First-principles data

Task: estimate the AMSET (r2SCAN's bands fitted to HSE06's, with spin-orbit coupling) result for PdTaCu<sub>3</sub>Te<sub>4</sub> in P-43m (temperature: 300, bands: hse06, carriers: electrons, doping: 19).
Answer: inverse electron lifetime due to polar phonons in the impurity-free crystal at 300 K 12.2 per ps and thermoelectric power from AMSET for 10¹⁹ electrons/cm³ at 300 K -483 uV/K